Computed values

Crystal; Space group; Case; Method; Remark; Result
cubic elemental silicon; Fd3̄m; coherent twin interface on the (111) plane, 3% compressive strain normal to the plane, including the work done against the constant normal stress; PBEsol on r2SCAN geometries; not checked against measurements; fault energy per unit area 17.8 mJ/m²
TiN(111), with a full layer of O in the places of the next N, and H on one O in three versus amorphous SiO2 with 4.1 OH per nm²; -; "initial uptake of tricarbonyl(trimethylenemethane)ruthenium after the inhibitor butylphosphonic acid (100 Pa; a full layer wherever it stays), precursor at 10 Pa"; transition-state theory on optB88-vdW//r2SCAN+rVV10 (no better than guessing on published processes); "r2SCAN+rVV10 missed its lab check on sticking probabilities; first steps on ideal surfaces, not a film's selectivity; one patch of a glass that a learned potential made; the limits are for a further step that takes 1 s or no time; the reference surface relaxed to a lower form; the slab has a lower form; this approach missed its lab check on selectivity; uptake on SiO2 may be too high; uptake on oxidised TiN is rough"; "lower-bound log₁₀ uptake-rate ratio, oxidised TiN/SiO₂, at 350 °C 1.3; upper bound of the log10 uptake-rate ratio of oxidised TiN to SiO₂ at 350 °C 3.2"